* regular C-C bond with an additional F near the polar 4H-SiC/SiO<sub>2</sub> interface (model 4), 1.1 Å deep in 4H-SiC, interface 1, Si-face (0001) 4H-SiC/SiO<sub>2</sub>: HSE (remark: one site in one model; a metastable level; the passivant doesn't stay bonded at the defect; the defect moves or rebonds away from this site; its depth differs with its charge; this method missed its lab check) position of the 0/-1 charge transition level relative to the valence-band maximum of 4H-SiC 0.96 eV